First-principles data

compound	space group	experimental value	functional	remark	calculated band gap [eV]
MgZrO3	R-3	-	DD-r2SCANH with spin-orbit coupling	-	7.44
TiSnO₄	No. 35	-	HSE06	-	3.57
Al₂SnTe	No. 122	-	r²SCAN	-	1.39
Ga2AlP3	I-4m2	-	HSE06	-	2.27
AgCuHgSiS₄	No. 7	-	HSE06	-	1.60
ordered AgCd₀.₅Zn₁.₅GaS₄	No. 1	-	DD-r2SCANH with spin-orbit coupling	-	3.18
SiSeS	No. 46	-	HSE06	-	3.21
PuRuB₄	No. 65	-	r²SCAN	-	0.00
Zr₂AlSi	No. 38	-	r²SCAN	-	0.00
CaCrO4	I41/amd	-	HSE06	-	3.70
Cs₂Zn₃F₈	No. 65	-	HSE06	-	6.05
rutile SnO₂	No. 136	band gap = 3.7 eV (n-type)	HSE06	-	2.84
KAgNb4P2S20	P1	-	HSEsol	-	2.29
RbCO2N4	P-1	-	HSE06	-	2.95
Zr2TlN	P63/mmc	-	HSE06	-	0.00
ordered InSb₀.₁₂₅As₀.₈₇₅	No. 216	-	HSE06	without spin-orbit coupling	0.16